Simulation summary

* PtMn in Pm-3m, fixed NiMn cell: rSCAN net moment 2.28 μB/atom
* NiCuAl<sub>2</sub> in R3m: HSE12s+SOC volume 13.4 Å³/atom
* MnCu<sub>4</sub>In in F-43m, +3% uniaxial strain parallel to [110]: GGA-PBEsol lowest optical phonon at the zone centre (negative if imaginary) 72.59 cm⁻¹
* PdNi<sub>5</sub> in P-6m2: PET-OMat-S (machine-learned potential) volume 11.7 Å³/atom
* KY2F7 in Cmmm: SevenNet-0 (machine-learned potential) volume 17.7 Å³/atom
* KCuS in Pnma: r²SCAN (remark: doubtful) hole mass (harmonic mean over directions) 0.980 m_e
* hexagonal close-packed Ti, +2.4% isotropic strain within the (10-10) plane: HSE (remark: without LO-TO splitting) top optical phonon 178 cm-1
* GdSnN in P4/nmm: WC density of states within about 0.2 eV of the Fermi level 0.482 states/eV per atom, spin polarisation near the Fermi level 19.12 %, largest spin moment on one atom 6.799 μB
* KNaAg<sub>2</sub>Se<sub>2</sub> in P-3m1: PET-MAD-S 1.6 (machine-learned potential) lowest optical phonon at the zone centre (negative if imaginary) 44.02 cm⁻¹
* Zn<sub>5</sub>S<sub>2</sub>Se<sub>2</sub>Te in R3m: r²SCAN calculated band gap 0.80 eV
* InAl<sub>3</sub>Sb<sub>4</sub> in Pmm2: r²SCAN (remark: without LO-TO splitting) top optical phonon 330 cm-1
* 1T-SnSe<sub>2</sub>: PBEsol+D3(BJ) onset of strong absorption (10 per μm) 1.280 eV, reflectance at 589 nm 49.11 %, refractive index at 589 nm 4.451, extinction coefficient at 589 nm 2.296, refractive index at 193 nm 1.252, extinction coefficient at 193 nm 2.388; vs observed: refractive index = 3.26 (in the basal plane)
* Al<sub>4</sub>P<sub>3</sub>N in P-43m: WC hole mass (harmonic mean over directions) 0.398 m_e, shear modulus (Hill average) 55.02 GPa, Young's modulus (Hill average) 140.3 GPa, highest zone-centre vibration of the computed cell 514.5 cm⁻¹, energy of mixing from AlP and AlN in the F-43m structure 168.8 meV/atom, Poisson's ratio (Hill average) 0.275
* Hf<sub>2</sub>PdSi<sub>2</sub> in Immm, at p = 4.5 GPa: r²SCAN volume 16.1 Å³/atom
* BaPtZn<sub>2</sub>Si in I4mm: vdW-DF3-opt2 density of states within about 0.2 eV of the Fermi level 0.428 states/eV per atom
* TiAg<sub>2</sub>In in P2/m, fixed ZrAg<sub>2</sub>In cell: GGA-PBEsol density of states within about 0.2 eV of the Fermi level 0.709 states/eV per atom, mean Fermi velocity 3.466 10⁵ m/s, Drude plasma energy (mean over directions) 3.958 eV, resistivity times mean free path, ρλ (mean over directions) 13.77 10⁻¹⁶ Ω m²